| Formula | Symmetry | Theory | Minimum optical phonon frequency ω_min at the Γ point (imaginary modes negative) [1/cm] |
|---|---|---|---|
| cobalt phosphosulfide | #31 | PET-OMat-S (machine-learned potential) | 191.3 |